| Crystal | Space group | System | Method | Remark | Result |
|---|---|---|---|---|---|
| amorphous Ga₂O₃ | - | O atom (neighbours Ga at 1.88 Å (which has 5 O), Ga at 1.92 Å (4 O), Ga at 1.99 Å (6 O)), defect-free, quenched sample 4, 1 eV broadening, energy scale calibrated to ZnO's measured peak | LAK with a full core hole on r2SCAN geometries | not checked against measurements; a learned potential made the glass | O K-edge XANES peak height (absolute cross section, peak 1 of 4) 1.00 Mb; cross section at the 2nd of 4 maxima in the O K-edge NEXAFS 0.75 Mb; O K-edge absorption cross section at the 3rd of 4 peaks 0.71 Mb; O K-edge XAS peak cross-section (peak 4 of 4) 0.42 Mb |
| bare NiSi (010) substrate (Pnma axes, b < a, c) | - | C atom (in CH3; bonded to 3 H, and to Si of the surface) of reacted AlMeCl2 (split into AlCl2 (on Ni and Si) and CH3 (on Si)), coverage 0.89 per nm² | r2SCAN ΔSCF on r2SCAN+rVV10 geometries | its lab check passed, but had no case like this; the thin slab distorts; the surface is metastable, as it has a lower form; other products may be lower | C 1s BE (vs. EF, one-point calibration to experiment) 283.20 eV |
| bare Cu(111) surface | - | ordered monolayer of the thiol C6H5F9S (R-SH → RS* + ½ H2, R = 1H,1H,2H,2H-perfluorohexyl), 3.64 molecules per nm², 2 per cell | optB88-vdW on rev-vdW-DF2 geometries | not checked against measurements; without the metal adatoms that real thiolates bind | energy of reaction per attached molecule starting from the unfunctionalised substrate and the gas (negative if downhill) -1.79 eV |
| gaseous IrBr(CO)3 | - | name: bromotricarbonyliridium | CCSD(T)//ωB97X-D3(BJ) | not checked against measurements | ionisation energy (vertical) 9.16 eV; first adiabatic ionization energy 8.98 eV; electron affinity (vertical) 1.25 eV; AEA 1.57 eV; E(neutral) − E(anion) at the anion's equilibrium geometry 1.97 eV |
| gas-phase dissociative electron attachment e⁻ + GaEt2Cl → GaEtCl⁻ + C2H5 | - | - | PBE0-D3(BJ)//ωB97X-D3(BJ) | not checked against measurements | thermochemical threshold at 0 K 1.06 eV |
| bare amorphous Al2O3 | - | O atom (bonded to O and Al of the surface) of adsorbed atomic O, coverage 0.90 per nm² | r2SCAN on r2SCAN+rVV10 geometries | one small patch, and a learned potential made the glass | ground-state QTAIM charge of O -0.72 e |
| clean Ru(0001) surface | - | reaction [C4H9S]* + HfCp(OMe)3 → OMe* + [C4H9S]Hf(C5H5)(OMe)2 (HfCp(OMe)3 = (cyclopentadienyl)trimethoxohafnium) at a full inhibitor layer of butanethiol (bound by BuSH → C4H9S* + ½ H2; 5.7 per nm²), 1.57 nm² cell, gas at 10 Pa | transition-state theory on rev-vdW-DF2//r2SCAN+rVV10 | not checked against measurements; from a constrained structure, not a true saddle; the final products' energy is unknown; with estimated vibrations | log₁₀ of the net reaction rate per surface site (s⁻¹) at 150 °C, side reactions ignored -81.6; log₁₀ of the net reaction rate per surface site (s⁻¹) at 250 °C, side reactions ignored -67.2; log₁₀ of the net reaction rate per surface site (s⁻¹) at 350 °C, side reactions ignored -57.4 |
| copper dialuminide (CuAl₂) | I4/mcm | gold substituting for copper (AuCu), rich limits set by the pure elements or spontaneous vacancies, ignoring other compounds | PBEsol on r2SCAN geometries | not checked against measurements | dissolution energy of Au from bulk Au (Cu-rich) -0.15 eV; dissolution energy of Au from bulk Au (Al-rich) -0.67 eV |